Calculated properties

Formula  System  Method  Remark  Mean high-frequency relative permittivity
polar orthorhombic (Pca21) HfO2 with Mg on 6.25% of the cation sites and W on 6.25% of the cation sites  stress-free, Hf28Mg2W2O64 SQS supercell, one configuration  DFT (r2SCAN)  not checked against measurements  4.78